Simulation summary

Q: What does r2SCAN+D3(BJ) give for AgC2N3 (Cmcm)?
A: The effective mass of electrons is 0.42 m_e.

Task: estimate the DFT (r2SCAN) result for K2AcSbS4 (P2/m) (remark: doubtful).
Answer: effective mass of electrons 0.38 m_e

Q: What does optB88-vdW give for LaTlSe2 (P63/mmc)?
A: The effective mass of electrons is 0.72 m_e.

Task: estimate the DFT (r2SCAN) result for Mg4ZnS5 (R-3m).
Answer: effective mass of electrons 0.38 m_e